{"compound": "baddeleyite (zirconia)", "system": "missing O atom next to substitutional Nb on the Zr site, charge +2, spin 1/2, on the O site with 3 Zr at a mean 2.09 Å, about C1 symmetry, nucleus: Zr with 6 O at 2.04 to 2.24 Å, 3.57 Å from the atom with the most spin", "method": "DD-PBE0 on HSE06 geometries", "remark": "hardly checked against measurements for such a metal; the isotropic part lacks core polarization", "⁹¹Zr anisotropic hyperfine coupling constant b (A∥ = a + 2b) [MHz]": -2.41}